First-principles data

When a W_Hf-La_Zr pair in ordered Hf0.5Zr0.5O2 (#7) (polar orthorhombic phase, Hf and Zr in alternate (001) planes, charge 0, spin 1/2, about C1 symmetry, nucleus: Zr with 7 O at 2.03 to 2.26 Å, 3.48 Å from the atom with the most spin) is calculated with r²SCAN on HSE06 geometries (remark: hardly checked against measurements for such a metal; the isotropic part lacks core polarization; in a test radical the isotropic part was over 25% off the all-electron value), the anisotropic component (A∥ − A_iso)/2 of the ⁹¹Zr hyperfine tensor is -0.36 MHz.
We ran r²SCAN on HSE06 geometries on a Sc_Zr-Nb_Zr pair in baddeleyite (ZrO2) (charge +1, spin 1/2, about C1 symmetry, nucleus: Zr with 7 O at 2.04 to 2.27 Å, 2.18 Å from the atom with the most spin) (remark: a lower, rearranged state exists; the isotropic part lacks core polarization; in a test radical the isotropic part was over 25% off the all-electron value) and found that its anisotropic component (A∥ − A_iso)/2 of the ⁹¹Zr hyperfine tensor is 0.37 MHz.